First-principles data

Q: What does MACE-MPA-0 (machine-learned potential) give for Al₂LuLaO₆ (space group Imm2, no. 44)?
A: The volume per atom is 11 A^3/atom.

Q: What does PET-OMAD-S (machine-learned potential) give for ordered AlP₀.₇₅As₀.₂₅ (space group Amm2, no. 38)?
A: The volume per atom is 21 A^3/atom.